First-principles data

According to PBEsol ΔSCF on r2SCAN+rVV10 geometries, a surface Al atom (bonded to 3 O, and to O of the adsorbate; 0.2 Å above the adsorbate-free surface's top heavy atom) beside intact adsorbed N2O on clean (0001)-oriented α-Al2O3 surface (coverage = 0.73/nm2) has an Al 2p3/2 BE shift from the substrate signal of 0.36 eV.